Simulation summary

According to ωB97M-V/SMD//B3LYP-D4, Si–H bond scission by F⁻(aq) in the silicon model cluster SiH(SiH3)2–H (associative attack at 1 molar etchant, with 6 more water molecules included explicitly) (remark: this method missed its lab check) has a ΔG of the reactant complex vs. separated reactants (25 °C) of 21.7 kJ/mol, a Gibbs free energy of the first transition state (Si-F bond formation) relative to the separated reactants at 25 °C of 53.8 kJ/mol, a G(adduct intermediate) − G(separated reactants) at 25 °C of 50.0 kJ/mol, a ΔG‡ of TS2 (Si–H scission with H transfer, 25 °C) measured from the separated reactants of 107.2 kJ/mol and a relative free energy of the product complex (PC) at 25 °C, with the sum of the isolated reactants set to zero of -16.0 kJ/mol.

At the r2SCAN-D4/SMD//B3LYP-D4 level, Si–O bond cleavage in SiF3-OZr(OH)3 (zirconium silicate cluster model) by OH⁻ in aqueous solution (associative attack at 1 molar etchant, with 3 more water molecules included explicitly) (remark: this method missed its lab check; includes the metal's uptake of water; the metal may hold too few waters; forms with a further bridge, which can be much lower, were left out) shows a ΔG of the reactant complex vs. separated reactants (25 °C) of -75.8 kJ/mol, a relative Gibbs energy of TS1 (Si-O bond forming and H transfer, 25 °C, separated reactants taken as zero) of -53.0 kJ/mol, a ΔG(INT1, adduct) at 25 °C relative to separated reactants of -92.9 kJ/mol, a Gibbs free energy change from the isolated reactants to the second transition state (involving 2 H transfers) at 25 °C of -62.3 kJ/mol, a relative Gibbs energy of the adduct INT2 (25 °C, separated reactants as zero) of -74.2 kJ/mol and a third transition-state free energy at 25 °C for silicon–oxygen bond formation with hydrogen transfer, referenced to infinitely separated reactants of -50.9 kJ/mol.